DFT results

Task: estimate the r²SCAN result for triclinic Pr₂Mo₄O₁₅ [P1̄].
Answer: shear modulus G 21 GPa and E 55 GPa

Q: What does r²SCAN give for triclinic Ca₂TiSnGe₂O₁₀ [P1̄]?
A: The shear modulus G is 59 GPa and the E is 152 GPa.

Q: What does r2SCAN+rVV10 give for tetragonal Zn₂SnSiAs₄ [I4̄]?
A: The shear modulus G is 41 GPa and the E is 103 GPa.

Q: What does r2SCAN+U give for monoclinic NaCu(SO₄)F [C2/c]?
A: The shear modulus G is 27 GPa and the E is 70 GPa.